DFT (PBE) predicts that tetragonal YNbPd (110) (space group I4mm) (6.8 Å thick film) has an E<sub>vac</sub> − E<sub>F</sub> of 2.65 eV.
DFT (PBEsol) predicts that hexagonal Mn<sub>3</sub>Ga (0001) (4.2 Å thick film) (remark: doubtful) has an E<sub>vac</sub> − E<sub>F</sub> of 4.92 eV.